Relaxed structures from a DFT study of interstitial Ni in InAlP2 (P-4m2)

They can include metastable forms and reference structures, such as a clean host or a free molecule. Learned potentials proposed many of the starting structures, and made any amorphous part.

A periodic cell (Al12In12NiP24, charge +2, atomic moments summing to 1.5 μB), relaxed in r2SCAN with forces of up to 0.23 eV/Å left:
49
Lattice="-4.0164 -8.0328 -5.6938 4.0164 -8.0328 5.6938 -8.0328 4.0164 5.6938" pbc="T T T"
Ni -3.498 -8.028 -3.229
Al -6.052 -6.018 -2.8
P -2.003 -12.073 -1.537
P -5.989 -8.037 -1.528
P -2.008 -8.033 -1.525
P -5.989 -4.016 -1.534
P -1.997 -3.998 -1.537
In -4.007 -12.049 0.02
In -8.004 -8.045 0.024
In -7.992 -4.015 0.014
In -3.998 -4.018 0.027
In -4.012 -8.03 0.088
P -7.981 -6.025 1.549
P -7.979 -2.001 1.541
P 0 -14.065 1.596
P -3.987 -10.058 1.567
P 0.001 -10.067 1.554
P -3.988 -6.008 1.579
P 0.002 -5.993 1.558
P -3.988 -2.006 1.558
P -0.001 -2.004 1.602
Al -5.997 -10.041 2.834
Al -1.999 -10.049 2.872
Al -9.926 -6.07 2.859
Al -5.991 -6.03 2.857
Al -1.997 -6.02 2.874
Al -9.919 -1.963 2.853
Al -5.985 -2.003 2.851
Al -2.033 -2.024 2.9
P -5.948 -12.053 4.113
P -5.967 -8.046 4.131
P -1.968 -8.035 4.137
P 1.978 -8.04 4.109
P -5.989 -4.016 4.128
P -5.96 0.011 4.126
P -1.993 -4.025 4.166
In -7.974 -8.002 5.625
In -7.967 -0.028 5.623
In -3.967 -8.021 5.689
In 0.011 -8.038 5.713
In -7.905 -4.012 5.739
In -3.995 -4.018 5.715
P -3.991 -6.028 7.247
P 0.028 -6.027 7.238
P -3.994 -2.012 7.257
Al -5.998 -6.037 8.511
Al -1.975 -6.027 8.518
Al -6.002 -2.005 8.518
In -3.99 -4.025 11.198

A periodic cell (Al12In12NiP24, charge +4), relaxed in r2SCAN:
49
Lattice="-4.0164 -8.0328 -5.6938 4.0164 -8.0328 5.6938 -8.0328 4.0164 5.6938" pbc="T T T"
Ni -3.571 -8.009 -3.191
Al -6.083 -5.984 -2.825
P -2.05 -12.05 -1.572
P -5.976 -8.018 -1.579
P -2.056 -8.019 -1.572
P -6 -3.996 -1.559
P -2.019 -3.996 -1.574
In -8.009 -8.031 -0.006
In -8.001 -3.993 -0.018
In -4.016 -4.002 -0.007
In -4.027 -8.014 0.095
P -4.013 -10.051 1.54
P -0.029 -10.072 1.539
P -7.982 -6.009 1.505
P -0.023 -5.953 1.545
P -7.972 -1.982 1.501
P -3.994 -1.992 1.52
P -0.029 -14.083 1.587
P -4.008 -5.981 1.552
P -0.021 -1.96 1.599
Al -6.026 -10.029 2.809
Al -2.034 -10.038 2.848
Al -9.921 -6.062 2.796
Al -6.012 -6.015 2.833
Al -2.031 -6.004 2.848
Al -5.984 -1.976 2.825
Al -9.905 -1.945 2.792
Al -2.054 -2.017 2.88
P -5.951 -12.035 4.091
P -5.988 -8.033 4.1
P -1.985 -8.019 4.098
P 1.957 -8.026 4.084
P -6.037 -3.996 4.091
P -2.036 -4.014 4.142
P -5.964 0.034 4.091
In -7.998 -7.987 5.579
In -7.979 -0.013 5.567
In -3.981 -7.996 5.656
In -0.015 -8.021 5.682
In -7.921 -3.995 5.74
In -4.027 -4.001 5.711
In -0.026 -4.002 5.693
P -4.018 -6.017 7.221
P 0.002 -6.017 7.206
P -4.016 -1.989 7.229
Al -6.019 -6.029 8.475
Al -2.001 -6.001 8.492
Al -6.023 -1.985 8.481
In -3.996 -4.015 11.142

A periodic cell (Al12In12NiP24, charge +4, atomic moments summing to 1.6 μB), relaxed in r2SCAN with forces of up to 0.13 eV/Å left:
49
Lattice="-4.0164 -8.0328 -5.6938 4.0164 -8.0328 5.6938 -8.0328 4.0164 5.6938" pbc="T T T"
Al -6.01 -6.055 -2.857
Al -2.025 -10.031 -2.835
Al -2.001 -6.03 -2.73
P -2.024 -12.05 -1.581
P -6.024 -8.037 -1.566
P -5.973 -4.035 -1.587
P -2.007 -8.053 -1.532
P -2.006 -4.009 -1.522
In -0.1 -11.951 -0.004
In -4.024 -8.029 -0.026
In -0.007 -8.008 0.009
In -7.919 -4.141 -0.016
In -4.01 -4.03 0.013
In 0.001 -4.023 0.009
In -0.079 -0.108 -0.026
P 0.106 -14.041 1.504
P -3.991 -10.044 1.548
P -8.126 -2.022 1.501
P 0.014 -10.011 1.576
P -8.041 -6.079 1.581
P -4.023 -6.055 1.599
P 0.008 -6.018 1.566
P -4.04 -2.007 1.564
P -0.01 -2.02 1.578
Al -6.018 -10.036 2.743
Al -2 -10.038 2.842
Al -6.032 -6.018 2.848
Al -1.99 -6.011 2.845
Al 2.003 -10.048 2.874
Al -6.025 -2.011 2.853
Al -2.024 -2.016 2.855
P -1.99 -8.031 4.132
P 1.987 -8.02 4.127
P -6.058 -4.022 4.136
P -2.031 -4.016 4.138
P -6.049 0.006 4.128
P -6.011 -11.947 4.202
P -6.017 -8.133 4.214
In -0.014 -4.01 5.647
In -4.026 -0.017 5.644
Ni -5.997 -10.049 5.721
In 0.001 -8.031 5.687
In -3.923 -7.913 5.697
In -4.034 -3.994 5.66
P -4.026 -2 7.231
P -4.014 -5.966 7.285
P 0.016 -5.998 7.256
Al -1.989 -6.031 8.535
Al -6.021 -2.004 8.529

A periodic cell (Al12In12NiP24, charge +4, atomic moments summing to 2.7 μB), relaxed in r2SCAN:
49
Lattice="-4.0164 -8.0328 -5.6938 4.0164 -8.0328 5.6938 -8.0328 4.0164 5.6938" pbc="T T T"
Al -6.034 -6.038 -2.878
Al -2.014 -10.029 -2.844
Al -1.983 -6.03 -2.751
P -2.047 -12.044 -1.574
P -6.014 -8.028 -1.591
P -5.966 -4.035 -1.602
P -2.012 -8.046 -1.537
P -2.002 -4.014 -1.531
In -0.108 -11.924 -0.019
In -4.029 -8.031 -0.018
In -0.005 -8.008 0.007
In -7.894 -4.155 0.001
In -4.006 -4.04 0.01
In -0.088 -0.134 -0.033
P 0.111 -14.067 1.48
P -4.009 -10.038 1.545
P -8.104 -2.02 1.472
P -4.033 -2.012 1.537
P -0.003 -10.011 1.59
P -8.026 -6.087 1.588
P -4.033 -6.054 1.587
P 0 -6.019 1.578
P -0.01 -2.039 1.582
Al -6.022 -10.039 2.772
Al -2.023 -10.032 2.845
Al -2.009 -6.009 2.838
Al -6.002 -2.011 2.849
Al -2.032 -2.018 2.845
Al 2.004 -10.052 2.866
Al -6.025 -6.019 2.868
P -1.989 -8.024 4.125
P 1.978 -8.026 4.123
P -6.055 -4.017 4.139
P -2.04 -4.014 4.134
P -6.037 0.001 4.128
P -5.994 -11.959 4.223
P -6.005 -8.131 4.237
Ni -6.02 -10.045 5.746
In -0.006 -8.027 5.689
In -3.898 -7.902 5.719
In -4.029 -3.985 5.682
In -0.034 -4.001 5.661
In -8.023 -0.021 5.691
In -4.011 -0.015 5.656
P -0.003 -5.995 7.241
P -4.019 -1.994 7.239
P -4.013 -5.959 7.293
Al -6.014 -2 8.526
Al -1.995 -6.028 8.554

A periodic cell (Al12In12NiP24), relaxed in r2SCAN:
49
Lattice="-4.0164 -8.0328 -5.6938 4.0164 -8.0328 5.6938 -8.0328 4.0164 5.6938" pbc="T T T"
Ni -3.363 -8.046 -3.342
Al -6.028 -6.018 -2.84
P -2.003 -12.047 -1.562
P -5.984 -8.035 -1.555
P -2.014 -4.016 -1.556
P -1.983 -8.025 -1.535
P -6.036 -4.015 -1.537
In -4.004 -12.046 -0.01
In -7.998 -8.034 -0.01
In -3.981 -8.027 0.023
In -8.049 -4.014 0.018
In -4.016 -4.015 -0.005
P -0.005 -10.079 1.534
P -4.007 -10.048 1.546
P -8.003 -6.034 1.544
P 0 -5.999 1.531
P -8.012 -1.993 1.546
P -4.009 -2.009 1.547
P -0.01 -14.05 1.566
P -4.004 -6.009 1.557
P -0.008 -2.035 1.563
Al -2.005 -10.053 2.846
Al -6.016 -10.042 2.824
Al -10.002 -6.029 2.832
Al -6.008 -6.024 2.842
Al -1.997 -6.016 2.842
Al -10.011 -1.999 2.837
Al -6.012 -2.006 2.837
Al -2.006 -2.015 2.846
P -5.992 -12.051 4.098
P -5.995 -8.04 4.124
P -1.989 -8.033 4.124
P 1.977 -8.034 4.101
P -6.01 -4.016 4.134
P -2.004 -4.017 4.147
P -5.989 0.005 4.123
In -8.008 0.01 5.644
In -8.009 -8.059 5.651
In -3.991 -8.031 5.68
In 0.003 -8.035 5.695
In -7.988 -4.025 5.709
In -4.009 -4.018 5.695
P -4.019 -6.029 7.239
P 0.01 -6.024 7.23
P -4.016 -2.006 7.239
Al -6.033 -6.041 8.522
Al -1.998 -6.027 8.512
Al -6.03 -1.994 8.521
In -4.019 -4.028 11.269

A periodic cell (Al12In12NiP24, charge +1, atomic moments summing to 0.8 μB), relaxed in r2SCAN with forces of up to 0.14 eV/Å left:
49
Lattice="-4.0164 -8.0328 -5.6938 4.0164 -8.0328 5.6938 -8.0328 4.0164 5.6938" pbc="T T T"
Ni -3.469 -8.033 -3.241
Al -6.034 -6.015 -2.811
P -2.006 -12.056 -1.546
P -5.966 -8.036 -1.539
P -1.998 -8.031 -1.514
P -6.001 -4.013 -1.525
P -2.006 -4.01 -1.543
In -4.002 -12.048 0.015
In -7.984 -8.042 0.011
In -8.005 -4.014 0.027
In -3.999 -4.022 0.022
In -3.995 -8.031 0.071
P 0.015 -10.087 1.544
P 0.018 -5.979 1.547
P 0.004 -14.049 1.596
P -3.984 -10.058 1.569
P -7.977 -6.03 1.553
P -3.987 -6.01 1.581
P -7.982 -1.997 1.552
P -3.993 -2.012 1.56
P 0.003 -2.023 1.599
Al -5.995 -10.041 2.838
Al -9.966 -6.056 2.826
Al -9.969 -1.974 2.827
Al -1.984 -10.051 2.864
Al -5.99 -6.022 2.866
Al -1.982 -6.019 2.863
Al -5.99 -2.008 2.858
Al -2.016 -2.024 2.881
P -5.952 -12.051 4.12
P -5.966 -8.044 4.138
P -1.966 -8.035 4.137
P 1.994 -8.036 4.123
P -5.959 0.01 4.135
P -5.998 -4.014 4.153
P -1.989 -4.024 4.166
In -7.993 -8.048 5.625
In -7.987 0.012 5.623
In -3.966 -8.027 5.694
In 0.016 -8.04 5.714
In -7.967 -4.015 5.727
In -3.995 -4.021 5.712
P 0.028 -6.027 7.242
P -3.991 -6.03 7.251
P -3.99 -2.011 7.253
Al -6.002 -6.038 8.523
Al -1.977 -6.027 8.524
Al -6 -1.998 8.525
In -3.981 -4.017 11.254

A periodic cell (Al12In12NiP24, charge +3, atomic moments summing to 0.8 μB), relaxed in r2SCAN with forces of up to 0.10 eV/Å left:
49
Lattice="-4.0164 -8.0328 -5.6938 4.0164 -8.0328 5.6938 -8.0328 4.0164 5.6938" pbc="T T T"
Ni -3.483 -8.03 -3.21
Al -6.057 -6.018 -2.793
P -2.016 -12.07 -1.535
P -5.986 -8.039 -1.528
P -2.027 -8.03 -1.518
P -5.989 -4.017 -1.532
P -2.006 -4.002 -1.536
In -4.019 -12.049 0.015
In -8.002 -8.047 0.026
In -7.987 -4.013 0.019
In -4.005 -4.021 0.024
In -4.021 -8.029 0.094
P -7.966 -1.995 1.54
P 0.001 -14.088 1.609
P -3.986 -10.062 1.571
P 0.001 -10.076 1.559
P -7.969 -6.026 1.55
P -3.989 -6.005 1.586
P 0.001 -5.983 1.568
P -3.988 -2.007 1.558
P -0.003 -1.985 1.618
Al -5.999 -10.042 2.837
Al -9.917 -6.078 2.831
Al -9.91 -1.951 2.823
Al -2 -10.051 2.874
Al -5.992 -6.029 2.87
Al -2.001 -6.021 2.879
Al -5.983 -1.999 2.86
Al -2.041 -2.026 2.906
P -5.933 -12.053 4.115
P -5.962 -8.05 4.134
P -1.968 -8.037 4.134
P 1.976 -8.041 4.112
P -5.993 -4.013 4.134
P -5.954 0.016 4.129
P -2.001 -4.026 4.169
In -7.976 -8.002 5.604
In -7.969 -0.027 5.602
In -3.963 -8.016 5.687
In 0.007 -8.04 5.705
In -7.912 -4.009 5.731
In -4 -4.02 5.723
P 0.032 -6.031 7.238
P -3.988 -6.028 7.251
P -3.991 -2.012 7.26
Al -5.993 -6.04 8.501
Al -1.975 -6.027 8.519
Al -5.997 -2.002 8.508
In -3.978 -4.025 11.17

A periodic cell (Al12In12NiP24, charge +3, atomic moments summing to 2.1 μB), relaxed in r2SCAN:
49
Lattice="-4.0164 -8.0328 -5.6938 4.0164 -8.0328 5.6938 -8.0328 4.0164 5.6938" pbc="T T T"
Ni -3.983 -8.022 -2.868
Al -6.058 -5.953 -2.854
P -5.937 -8.036 -1.615
P -2.012 -8.036 -1.598
P -1.997 -12.082 -1.548
P -5.981 -4.004 -1.543
P -1.975 -3.987 -1.543
In -7.977 -4.002 0.01
In -3.982 -4.014 0.003
In -8.034 -8.045 0.068
In -3.976 -8.033 0.14
P -7.957 -6.013 1.54
P -7.961 -1.997 1.54
P -3.996 -2.004 1.529
P 0.054 -14.098 1.601
P -3.979 -10.079 1.557
P 0.019 -10.072 1.566
P -3.986 -5.991 1.571
P 0.018 -5.988 1.566
P 0.041 -1.969 1.603
Al -5.979 -10.047 2.848
Al -9.929 -6.094 2.843
Al -2.049 -2.084 2.843
Al -5.976 -2.012 2.846
Al -9.912 -1.942 2.843
Al -1.985 -10.042 2.862
Al -5.984 -6.037 2.87
Al -1.991 -6.031 2.865
P -5.937 -12.053 4.127
P -5.965 -8.055 4.141
P -1.97 -8.038 4.128
P 2.009 -8.037 4.111
P -6.01 -4.018 4.132
P -5.929 0.018 4.114
P -2.001 -4.036 4.152
In -7.988 -7.977 5.615
In -7.959 -0.051 5.613
In -3.957 -8.023 5.689
In 0.021 -8.033 5.68
In -4.002 -4.032 5.71
In 0.009 -4.022 5.686
In -7.935 -4.015 5.752
P -3.973 -6.031 7.243
P 0.027 -6.027 7.215
P -3.964 -2.027 7.248
Al -5.967 -6.023 8.515
Al -1.96 -6.008 8.515
Al -5.98 -2.015 8.521
In -3.972 -4.019 11.232

A periodic cell (Al12In12NiP24, charge +3, atomic moments summing to 2.1 μB), relaxed in r2SCAN with forces of up to 0.13 eV/Å left:
49
Lattice="-4.0164 -8.0328 -5.6938 4.0164 -8.0328 5.6938 -8.0328 4.0164 5.6938" pbc="T T T"
Al -2.024 -10.056 -2.867
Al -5.99 -6.037 -2.881
P -2.017 -12.063 -1.588
P -6.042 -8.034 -1.593
P -1.997 -8.045 -1.594
P -1.961 -4.036 -1.599
P -6.01 -3.95 -1.537
In -4.014 -8.057 -0.065
In -8.094 -4.122 -0.058
In -3.916 -4.129 -0.032
Ni -6.029 -1.978 0.037
P 0.027 -14.053 1.523
P 0.023 -10.06 1.51
P -4.022 -10.048 1.511
P -7.931 -2.02 1.498
P -4.101 -2.029 1.485
P -0.018 -2.019 1.529
P -4.011 -6.085 1.555
P 0 -6.06 1.552
P -8.038 -6.046 1.551
Al -1.996 -10.059 2.726
Al -6.017 -10.052 2.81
Al -6.029 -6.027 2.831
Al -1.993 -6.036 2.826
Al -10.032 -2.034 2.824
Al -1.992 -2.021 2.833
Al -6.003 -2.025 2.945
P -6.044 -12.052 4.105
P -6.044 -8.047 4.094
P 2.028 -8.043 4.099
P -6.025 -4.051 4.141
P -2.037 -4.035 4.112
P -1.998 -8.14 4.172
P -6.017 -0.005 4.153
In -8.046 -8.042 5.643
In -0.004 -4.006 5.636
In -4.099 -7.946 5.651
In 0.103 -7.944 5.683
In -8.039 -4.03 5.666
In -4.02 -4.015 5.682
In -8.024 -0.023 5.696
In -4.004 -0.022 5.683
P -4.008 -2.02 7.233
P -4.003 -6.019 7.251
P 0.007 -5.984 7.253
Al -6.029 -6.037 8.51
Al -2.004 -6.049 8.545
Al -6.014 -2.009 8.507
In -4.019 -4.031 11.366

A periodic cell (Al12In12NiP24, charge +2, atomic moments summing to 1.5 μB), relaxed in r2SCAN with forces of up to 0.40 eV/Å left:
49
Lattice="-4.0164 -8.0328 -5.6938 4.0164 -8.0328 5.6938 -8.0328 4.0164 5.6938" pbc="T T T"
Al -6.045 -6.028 -2.833
P -6.024 -4.014 -1.568
P -2.064 -4.011 -1.599
P -2.034 -12.044 -1.55
P -6.017 -8.024 -1.54
P -2.018 -8.005 -1.549
In -8.022 -8.021 0.006
In -4.017 -8.027 0.011
In -8.02 -4 -0.009
In -4.036 -4.013 -0.003
In -4.006 -12.043 0.112
P -0.028 -14.075 1.547
P -8.023 -6.01 1.537
P -4.027 -6.015 1.541
P -8.037 -2.004 1.544
P -4.019 -2.006 1.532
P -4.029 -10.01 1.574
P -0.031 -9.994 1.552
P -0.024 -6.009 1.58
P -0.017 -1.997 1.564
Ni 0.236 -3.981 2.642
Al -6.023 -6.015 2.837
Al -10.041 -2.009 2.812
Al -6.021 -1.998 2.814
Al -6.037 -10.034 2.853
Al -2.034 -10.03 2.866
Al -2.067 -6.059 2.866
Al -9.975 -5.978 2.85
Al -2.055 -1.973 2.859
P -5.997 -12.053 4.117
P -6.029 -8.021 4.126
P 1.988 -8.046 4.146
P -5.977 -3.999 4.108
P -1.963 -4.015 4.127
P -5.987 0 4.118
P -2.027 -8.036 4.16
In -8.046 -0.001 5.524
In -8.003 -11.999 5.607
In -7.987 -4.038 5.606
In -7.946 -8.015 5.741
In -4.031 -8.029 5.707
In -0.016 -8.03 5.695
In -4.007 -4.017 5.705
P -4.021 -6.02 7.241
P -4.008 -1.999 7.234
P -0.007 -6.048 7.256
Al -6.03 -6.007 8.51
Al -2.017 -6.024 8.528
Al -5.975 -2.044 8.536

A periodic cell (Al12In12NiP24), relaxed in r2SCAN with forces of up to 0.16 eV/Å left:
49
Lattice="-4.0164 -8.0328 -5.6938 4.0164 -8.0328 5.6938 -8.0328 4.0164 5.6938" pbc="T T T"
Al -6.008 -6.046 -2.823
P -1.955 -12.045 -1.569
P -6.007 -4.028 -1.553
P -2.003 -4.035 -1.555
P -6.006 -8.051 -1.544
P -1.972 -8.044 -1.546
In -8.009 -8.046 0.016
In -3.988 -8.033 -0.015
In -8.008 -4.028 0.001
In -4.004 -4.015 0.004
In -4.012 -12.053 0.1
In 0.002 -12.081 0.056
P 0.014 -6.051 1.531
P -4.01 -6.032 1.541
P -4.008 -1.994 1.53
P 0.013 -14.102 1.573
P 0.016 -10.054 1.58
P -4.012 -10.018 1.569
P -8.006 -6.03 1.551
P -8.011 -2.027 1.563
P 0.019 -2.05 1.551
Al -2.008 -6.065 2.836
Al -10.015 -6.031 2.842
Al -5.996 -2.018 2.848
Al -2.003 -2.004 2.827
Al -2.002 -10.052 2.859
Al -6.023 -10.04 2.867
Al -6.004 -6.034 2.854
Al -10.019 -2.026 2.853
Ni 0.051 -4.671 3.347
P -6.005 -12.054 4.15
P -2.015 -8.051 4.148
P -2.003 -4.017 4.089
P 2.03 -8.065 4.156
P -6.037 -8.037 4.166
P -5.959 -4.026 4.15
P -5.994 -0.018 4.152
In -4.016 -8.058 5.704
In 0.003 -8.012 5.675
In -7.981 -4.074 5.682
In -3.956 -4.047 5.725
In -8.018 -0.036 5.672
In -8.011 3.98 5.701
P -3.991 -6.056 7.263
P 0.012 -6.052 7.287
P -3.999 -2.024 7.25
Al -6.001 -6.045 8.555
Al -1.991 -6.04 8.568
Al -5.994 -2.053 8.559

A periodic cell (Al12In12NiP24), relaxed in r2SCAN with forces of up to 0.27 eV/Å left:
49
Lattice="-4.0164 -8.0328 -5.6938 4.0164 -8.0328 5.6938 -8.0328 4.0164 5.6938" pbc="T T T"
Al -6.006 -6.042 -2.862
Al -2.022 -10.053 -2.84
P -2.005 -12.067 -1.558
P -5.989 -8.036 -1.584
P -6.018 -4.038 -1.562
P -1.973 -4.039 -1.562
P -2.024 -8.048 -1.546
In -4.02 -8.085 0.033
In -0.003 -8.059 -0.002
In -3.994 -4.087 -0.031
In -8.025 -4.031 -0.014
In -8.026 -8.049 0.09
P 0.014 -14.074 1.536
P 0.003 -10.063 1.55
P -8.031 -2.027 1.535
P -4.019 -2.049 1.51
P -4.02 -10.098 1.557
P -4.017 -6.054 1.558
P 0.005 -6.058 1.561
P -8.039 -6.019 1.564
P -0.004 -2.03 1.552
Al -2.004 -10.068 2.841
Al -2.007 -6.052 2.849
Al -6.026 -6.045 2.849
Al -2.011 -2.051 2.848
Al -10.031 -2.029 2.838
Al -6.03 -2.049 2.838
Al -6.023 -10.07 2.858
Al 2.01 -6.049 2.858
Ni -4.005 -0.567 3.287
P -6.02 -12.076 4.135
P -6.022 -8.053 4.13
P -2.02 -8.06 4.125
P 2.024 -8.061 4.134
P -2.007 -4.051 4.138
P -6.036 -4.043 4.135
P -6.046 -0.006 4.102
In -8.025 -8.051 5.685
In 0.001 -8.081 5.656
In -4.017 -8.046 5.691
In 0.003 -4.071 5.688
In -4.024 -4.017 5.673
In -8.011 -0.034 5.722
In -8.023 3.989 5.694
P 0.004 -6.085 7.244
P -4.019 -6.028 7.222
P -4.017 -2.047 7.272
Al -6.012 -6.045 8.529
Al -2.019 -6.039 8.524

A periodic cell (Al12In12NiP24), relaxed in r2SCAN:
49
Lattice="-4.0164 -8.0328 -5.6938 4.0164 -8.0328 5.6938 -8.0328 4.0164 5.6938" pbc="T T T"
Ni -3.917 -8.058 -2.785
Al -5.99 -6.01 -2.843
P -5.99 -8.011 -1.559
P -1.983 -12.018 -1.547
P -1.929 -8.008 -1.533
P -5.982 -4.005 -1.544
P -1.974 -4.007 -1.549
In -3.983 -12.034 0.006
In -7.987 -8.01 0.041
In -3.966 -8.011 0.025
In -7.984 -4 0.008
In -3.973 -3.994 0.005
P 0.031 -14.061 1.565
P 0.036 -10.058 1.572
P -3.98 -10.028 1.555
P -8.009 -5.994 1.57
P -3.991 -5.997 1.56
P 0.033 -5.987 1.575
P -8 -1.993 1.557
P -3.985 -1.988 1.554
P 0.022 -2.002 1.556
Al -5.99 -1.993 2.849
Al -1.976 -1.984 2.849
Al -5.985 -10.025 2.855
Al -1.977 -10.03 2.858
Al -10.025 -5.985 2.86
Al -5.999 -6.003 2.859
Al -1.984 -5.997 2.857
Al -10.008 -2.006 2.854
P -5.973 -12.034 4.149
P -5.98 -8.017 4.149
P -1.975 -8.013 4.141
P 2.033 -8.015 4.139
P -5.957 0.016 4.146
P -5.996 -3.996 4.157
P -1.973 -3.99 4.15
In -7.997 -12.046 5.669
In -7.998 -8.029 5.681
In -3.975 -8.018 5.704
In 0.031 -8.016 5.697
In -3.975 -4.002 5.7
In -7.985 0.002 5.671
In -7.971 -4.006 5.754
P 0.038 -6.009 7.244
P -3.978 -6.008 7.255
P -3.979 -2 7.261
Al -1.964 -6.008 8.544
Al -5.985 -6.015 8.55
Al -5.989 -1.98 8.555

A periodic cell (Al12In12NiP24, charge +1, atomic moments summing to 0.9 μB), relaxed in r2SCAN with forces of up to 0.17 eV/Å left:
49
Lattice="-4.0164 -8.0328 -5.6938 4.0164 -8.0328 5.6938 -8.0328 4.0164 5.6938" pbc="T T T"
Ni -3.914 -8.05 -2.82
Al -6.005 -6.003 -2.841
P -1.989 -12.028 -1.542
P -5.967 -8.024 -1.548
P -1.968 -7.996 -1.525
P -5.979 -4.011 -1.539
P -1.985 -3.993 -1.548
In -3.989 -12.036 0.007
In -7.989 -8.021 0.048
In -7.976 -4.001 0.015
In -3.98 -3.999 0.013
In -3.979 -8.011 0.09
P -3.995 -1.988 1.549
P 0.041 -14.078 1.577
P 0.03 -10.061 1.569
P -3.977 -10.047 1.568
P -7.996 -5.997 1.569
P -3.994 -5.983 1.581
P 0.025 -5.963 1.575
P -7.982 -1.991 1.554
P 0.008 -1.977 1.575
Al -10.001 -6.003 2.849
Al -9.971 -1.975 2.842
Al -5.984 -10.028 2.853
Al -1.978 -10.037 2.867
Al -6.001 -6.002 2.877
Al -1.989 -6.002 2.869
Al -5.988 -1.992 2.861
Al -2.014 -2.013 2.857
P -5.948 -12.04 4.141
P -5.967 -8.026 4.15
P -1.97 -8.02 4.14
P 2.012 -8.016 4.124
P -5.945 0.025 4.146
P -6.004 -3.993 4.165
P -1.983 -4.001 4.164
In -7.984 0.006 5.638
In -7.988 -8.012 5.653
In -3.964 -8.016 5.703
In 0.026 -8.017 5.698
In -3.988 -4.006 5.71
In -7.978 -3.992 5.751
P 0.041 -6.013 7.239
P -3.972 -6.013 7.254
P -3.976 -2.004 7.263
Al -5.978 -6.014 8.533
Al -1.96 -6.009 8.534
Al -5.986 -1.978 8.542
In -3.978 -3.998 11.289

A periodic cell (Al12In12NiP24, charge +3, atomic moments summing to 2.1 μB), relaxed in r2SCAN with forces of up to 0.11 eV/Å left:
49
Lattice="-4.0164 -8.0328 -5.6938 4.0164 -8.0328 5.6938 -8.0328 4.0164 5.6938" pbc="T T T"
Al -6.03 -6.001 -2.849
P -2.051 -12.022 -1.569
P -2.026 -8.005 -1.595
P -6.042 -3.978 -1.596
P -1.989 -4.016 -1.598
P -6.04 -7.982 -1.534
In -4.031 -4.06 -0.1
In -4.037 -11.983 -0.006
In -4.009 -7.992 -0.021
In -8.019 -4.003 -0.025
Ni -2.026 -1.577 0.33
P -0.005 -13.981 1.548
P -4.027 -9.986 1.544
P -0.01 -9.996 1.517
P -8.063 -6 1.527
P -4.031 -5.981 1.541
P -8.014 -1.98 1.496
P -3.942 -1.994 1.485
P -0.075 -1.994 1.48
P 0 -6.024 1.554
Al -6.033 -9.994 2.817
Al -2.01 -10.011 2.803
Al -10.032 -5.997 2.844
Al -6.049 -5.992 2.818
Al -2.022 -5.967 2.815
Al -10.013 -2.005 2.797
Al -6.042 -1.974 2.822
Al 1.999 -5.991 2.855
Al -1.997 -1.958 2.956
P -5.996 -12.022 4.093
P -6.049 -7.997 4.106
P -2.06 -7.995 4.079
P -6.017 -3.979 4.09
P -2.027 -3.992 4.142
P -5.991 0.024 4.1
P 2.002 -8.133 4.189
In -8.046 -7.971 5.647
In -8.033 -3.989 5.632
In -7.993 -0.061 5.624
In -7.912 -11.879 5.665
In -4.052 -8.002 5.651
In -0.143 -7.852 5.653
In -4.042 -3.992 5.677
In -4.033 0.005 5.711
P -4.019 -6.008 7.208
P -0.012 -5.958 7.263
P -4.042 -2.012 7.264
Al -6.027 -6.057 8.454
Al -2.042 -6.001 8.514

A periodic cell (Al12In12NiP24, charge +3, atomic moments summing to 2.1 μB), relaxed in r2SCAN with forces of up to 0.20 eV/Å left:
49
Lattice="-4.0164 -8.0328 -5.6938 4.0164 -8.0328 5.6938 -8.0328 4.0164 5.6938" pbc="T T T"
Al -5.978 -6.041 -2.708
P -1.96 -12.083 -1.504
P -5.998 -8.062 -1.516
P -2.001 -8.049 -1.534
P -5.994 -4.013 -1.511
P -1.999 -4.022 -1.539
In -4.032 -11.978 -0.03
In -8.01 -8.033 0.016
In -3.989 -8.039 0.027
In -11.901 -4.134 0.018
In -7.996 -4.029 0.041
In -3.987 -4.05 0.032
P -0.046 -14.048 1.527
P -3.979 -10.05 1.591
P 0.039 -9.996 1.605
P -7.998 -6.042 1.581
P -3.979 -6.041 1.58
P 0.027 -6.02 1.566
P 0.029 -2.055 1.599
P -8.032 -2.01 1.567
P -4.003 -2.046 1.6
Al -1.979 -10.056 2.881
Al -6.001 -10.036 2.852
Al -9.99 -6.023 2.861
Al -5.985 -6.022 2.854
Al -1.975 -6.022 2.855
Al -9.999 -2.027 2.886
Al -6.027 -2.032 2.872
Al -1.99 -2.012 2.879
P -5.949 -12.062 4.124
P -5.978 -8.031 4.142
P -2.018 -8.03 4.144
P -2.003 -4.028 4.146
P -5.986 -0.021 4.145
P 2.038 -7.929 4.209
P -6.005 -4.03 4.153
In -0.079 -8.175 5.69
In -4.007 -8.032 5.724
In -7.932 -7.94 5.699
In -8.004 -3.997 5.687
In -4.004 -4.013 5.693
In -8.001 -0.017 5.678
Ni 1.997 -6.278 5.914
P 0.11 -6.029 7.236
P -3.968 -2.01 7.248
P -3.981 -6.006 7.274
Al -5.979 -1.973 8.482
Al -1.992 -6.06 8.568
Al -5.978 -6.039 8.572
